{"compound": "Zr3Si2", "space_group": "No. 127", "method": "DFT (r2SCAN)", "Wulff-shape surface energy Σγ_hkl A_hkl/ΣA_hkl [J m⁻²]": 2.037, "equilibrium crystal shape (ECS) flatness": 1.03, "elongation of the equilibrium crystal shape": 1, "Wulff shape sphericity Ψ": 0.96, "nanoparticle formation energy (size 5 nm) [eV/atom]": -0.632}
{"compound": "Ba3Fe2O6", "space_group": "P21/c", "method": "DFT (r2SCAN)", "Wulff-shape surface energy Σγ_hkl A_hkl/ΣA_hkl [J m⁻²]": 0.53, "fraction of the Wulff shape covered by the predominant {hkl} family [%]": 41, "equilibrium crystal shape (ECS) flatness": 1.436, "elongation of the equilibrium crystal shape": 1.09, "Wulff shape sphericity Ψ": 0.86, "nanoparticle formation energy (size 5 nm) [eV/atom]": -2.308}
{"compound": "La2PI2", "space_group": "No. 164", "method": "r²SCAN+rVV10", "Wulff-shape surface energy Σγ_hkl A_hkl/ΣA_hkl [J m⁻²]": 0.25, "fraction of the Wulff shape covered by the predominant {hkl} family [%]": 69, "equilibrium crystal shape (ECS) flatness": 5.02, "elongation of the equilibrium crystal shape": 1, "Wulff shape sphericity Ψ": 0.62, "nanoparticle formation energy (size 5 nm) [eV/atom]": -1.722}
{"compound": "InCd2Ba6", "space_group": "No. 69", "method": "DFT (LDA)", "Wulff-shape surface energy Σγ_hkl A_hkl/ΣA_hkl [J m⁻²]": 0.42, "fraction of the Wulff shape covered by the predominant {hkl} family [%]": 36, "equilibrium crystal shape (ECS) flatness": 1.546, "elongation of the equilibrium crystal shape": 1.03, "Wulff shape sphericity Ψ": 0.88, "nanoparticle formation energy (size 5 nm) [eV/atom]": -0.133}
{"compound": "GaCdCa", "space_group": "No. 62", "method": "r²SCAN+rVV10", "Wulff-shape surface energy Σγ_hkl A_hkl/ΣA_hkl [J m⁻²]": 0.965, "fraction of the Wulff shape covered by the predominant {hkl} family [%]": 39, "equilibrium crystal shape (ECS) flatness": 1.1, "elongation of the equilibrium crystal shape": 1.14, "Wulff shape sphericity Ψ": 0.94, "nanoparticle formation energy (size 5 nm) [eV/atom]": -0.291}
{"compound": "Ga6Zr5Sc5", "space_group": "No. 38", "method": "DFT (r2SCAN)", "Wulff-shape surface energy Σγ_hkl A_hkl/ΣA_hkl [J m⁻²]": 1.56, "equilibrium crystal shape (ECS) flatness": 1.051, "elongation of the equilibrium crystal shape": 1.03, "Wulff shape sphericity Ψ": 0.96, "nanoparticle formation energy (size 5 nm) [eV/atom]": -0.310}
{"compound": "Y2Zr2N3", "space_group": "Cm", "method": "DFT (r2SCAN)", "Wulff-shape surface energy Σγ_hkl A_hkl/ΣA_hkl [J m⁻²]": 1.35, "fraction of the Wulff shape covered by the predominant {hkl} family [%]": 65.7, "equilibrium crystal shape (ECS) flatness": 1.03, "elongation of the equilibrium crystal shape": 1.07, "Wulff shape sphericity Ψ": 0.83, "nanoparticle formation energy (size 5 nm) [eV/atom]": -1.463}
{"compound": "ScAl2B6", "space_group": "Pbam", "method": "DFT (r2SCAN)", "Wulff-shape surface energy Σγ_hkl A_hkl/ΣA_hkl [J m⁻²]": 1.872, "fraction of the Wulff shape covered by the predominant {hkl} family [%]": 41, "equilibrium crystal shape (ECS) flatness": 1.2, "elongation of the equilibrium crystal shape": 1.14, "Wulff shape sphericity Ψ": 0.91, "nanoparticle formation energy (size 5 nm) [eV/atom]": -0.221}
{"compound": "Sc3CO2", "space_group": "Immm", "method": "DFT (r2SCAN)", "Wulff-shape surface energy Σγ_hkl A_hkl/ΣA_hkl [J m⁻²]": 1.37, "equilibrium crystal shape (ECS) flatness": 1.075, "elongation of the equilibrium crystal shape": 1.01, "Wulff shape sphericity Ψ": 0.83, "nanoparticle formation energy (size 5 nm) [eV/atom]": -2.416}
{"compound": "CaNi4Zn", "space_group": "Cmmm", "method": "r²SCAN+rVV10", "Wulff-shape surface energy Σγ_hkl A_hkl/ΣA_hkl [J m⁻²]": 1.956, "fraction of the Wulff shape covered by the predominant {hkl} family [%]": 21, "equilibrium crystal shape (ECS) flatness": 1.04, "elongation of the equilibrium crystal shape": 1.11, "Wulff shape sphericity Ψ": 0.96, "nanoparticle formation energy (size 5 nm) [eV/atom]": 0.053}
{"compound": "CrTeCl", "space_group": "No. 59", "method": "r²SCAN+rVV10", "Wulff-shape surface energy Σγ_hkl A_hkl/ΣA_hkl [J m⁻²]": 0.27, "fraction of the Wulff shape covered by the predominant {hkl} family [%]": 54, "equilibrium crystal shape (ECS) flatness": 2.58, "elongation of the equilibrium crystal shape": 1.14, "Wulff shape sphericity Ψ": 0.76, "nanoparticle formation energy (size 5 nm) [eV/atom]": -0.855}
{"compound": "GaFe8", "space_group": "No. 148", "method": "DFT (r2SCAN)", "Wulff-shape surface energy Σγ_hkl A_hkl/ΣA_hkl [J m⁻²]": 2.38, "equilibrium crystal shape (ECS) flatness": 1, "elongation of the equilibrium crystal shape": 1.01, "Wulff shape sphericity Ψ": 0.97, "nanoparticle formation energy (size 5 nm) [eV/atom]": 0.155}